Calculated properties

strained Si(001)-2x1:H (+1.5% in-plane, negative for compression), reaction BH3(g) + H* → BH2* + H2(g) (exchange with a surface group; the two bonds swap partners) at a surface Si atom, 2.44 nm² slab cell / r²SCAN+rVV10 / zero-point correction to the adsorption energy before reaction: 0.12 eV / zero-point correction to the reaction energy (from the separated reactants to the separated products): -0.08 eV
hydroxylated α-cristobalite SiO2(101) with 4.9 single silanols per nm², reaction Sn-O-H* + Hf(NMe2)4 → Sn-O-Hf(NMe2)3* + HNMe2 (next cycle's ligand exchange; following O-H* + SnCl4 → O-SnCl3* + HCl and then O-SnCl3* + H2O → O-SnCl2(OH)* + HCl and then O-SnCl2(OH)* + H2O → O-SnCl(OH)2* + HCl and then O-SnCl(OH)2* + H2O → O-Sn(OH)3* + HCl; the grafted Sn is bonded to one O and one OH of the surface), 1.63 nm² slab cell / r²SCAN+rVV10 / zero-point correction to the adsorption energy before reaction: 0.03 eV
bare monoclinic HfO2(-111), reaction HfCp(NMe2)3 → Hf(C5H5)(NMe2)2* + NMe2* (dissociative adsorption), 1.31 nm² slab cell / r²SCAN+rVV10 (remark: a more strongly bound state lies off this path) / zero-point correction to the adsorption energy before reaction: 0.05 eV